DFT results

Task: estimate the RPBE result for Ge at the symmetric [12̄10] tilt grain boundary with (202̄1) boundary plane in hcp Ru (solute coverage of one atom per 0.72 nm²) (remark: the same calculation in r2SCAN missed its lab check).
Answer: E_seg at the most favorable segregation site, relative to a substitutional site in bulk Ru (negative if bound) -0.59 eV